DFT results

crystal & space group & system & theory & result \\
\hline
(001) pseudobrookite Sc$_{2}$TiO$_{5}$ surface & - & 15.0 Å film & PBEsol+DMFT & largest persistent d-electron local moment in the paramagnet 0.000 μB; maximum short-time (τ = 0) d-shell moment 1.190 μB \\
Fe$_{2}$AlB$_{2}$ MAB phase & - & Ni incorporated on the Fe sublattice ($\mathrm{Ni_{Fe}}$), 1 in 10 & PBEsol+DMFT & largest persistent d-electron local moment in the paramagnet 0.756 μB; maximum short-time (τ = 0) d-shell moment 1.782 μB \\
Co$_{2}$Cu$_{5}$ & R-3m, No. 166 & - & PBEsol+DMFT & largest persistent d-electron local moment in the paramagnet 0.856 μB; maximum short-time (τ = 0) d-shell moment 1.627 μB \\
HfVCo$_{4}$ & F-43m, No. 216 & neutral vanadium vacancy ($\mathrm{Vac_{V}}$), 24-atom cell & PBEsol+DMFT & largest persistent d-electron local moment in the paramagnet 0.572 μB; maximum short-time (τ = 0) d-shell moment 2.034 μB \\
Fe$_{2}$ZnAl & P4/mmm, No. 123 & - & PBEsol+DMFT & largest persistent d-electron local moment in the paramagnet 1.811 μB; maximum short-time (τ = 0) d-shell moment 2.285 μB \\
TlCr$_{3}$Se$_{5}$ & P-1, No. 2 & - & PBEsol+DMFT & largest persistent d-electron local moment in the paramagnet 3.160 μB; maximum short-time (τ = 0) d-shell moment 3.390 μB \\
CoMnS$_{3}$ & P2$_{1}$/m, No. 11 & - & PBEsol+DMFT & largest persistent d-electron local moment in the paramagnet 2.390 μB; maximum short-time (τ = 0) d-shell moment 2.830 μB \\
SrV2O5 & P21/m & neutral O vacancy (next to 3 V), 32-atom cell & PBEsol+DMFT & largest persistent d-electron local moment in the paramagnet 1.182 μB; maximum short-time (τ = 0) d-shell moment 1.793 μB \\
VBiO$_{3}$ & Pnma, No. 62 & - & PBEsol+DMFT & largest persistent d-electron local moment in the paramagnet 1.938 μB; maximum short-time (τ = 0) d-shell moment 2.139 μB \\
Fe & Fm-3m, No. 225 & substitutional Ir dopant ($\mathrm{Ir_{Fe}}$), 1 in 27 & PBEsol+DMFT & largest persistent d-electron local moment in the paramagnet 0.712 μB; maximum short-time (τ = 0) d-shell moment 1.964 μB \\
(110) PtPd$_{4}$Ni$_{4}$ surface & I4/mmm, No. 139 & 11.3 Å film & PBEsol+DMFT & largest persistent d-electron local moment in the paramagnet 0.746 μB; maximum short-time (τ = 0) d-shell moment 1.060 μB; ratio of the quasiparticle effective mass to the band mass 2.388 \\
KMnCl$_{3}$ & I4/mcm, No. 140 & O incorporated on the Cl sublattice ($\mathrm{O_{Cl}}$) (2-fold site), 1 in 24 & PBEsol+DMFT & largest persistent d-electron local moment in the paramagnet 4.861 μB; maximum short-time (τ = 0) d-shell moment 4.875 μB \\
rhombohedral Mn$_{5}$Al$_{8}$ & - & Zn incorporated on the Mn sublattice ($\mathrm{Zn_{Mn}}$) (next to 6 Al and 6 Mn), 1 in 10 & PBEsol+DMFT & largest persistent d-electron local moment in the paramagnet 2.714 μB; maximum short-time (τ = 0) d-shell moment 3.121 μB \\
DyY$_{2}$PdIn$_{5}$ & Amm2, No. 38 & - & PBEsol+DMFT & largest persistent d-electron local moment in the paramagnet 0.000 μB; maximum short-time (τ = 0) d-shell moment 0.740 μB; ratio of the quasiparticle effective mass to the band mass 1.001 \\
ZrCo$_{2}$P$_{2}$ & P-3m1, No. 164 & - & PBEsol+DMFT & largest persistent d-electron local moment in the paramagnet 0.138 μB; maximum short-time (τ = 0) d-shell moment 1.385 μB; ratio of the quasiparticle effective mass to the band mass 1.226 \\
Fe$_{4}$CoNi$_{2}$ & Fmm2, No. 42 & - & PBEsol+DMFT & largest persistent d-electron local moment in the paramagnet 2.215 μB; maximum short-time (τ = 0) d-shell moment 2.572 μB \\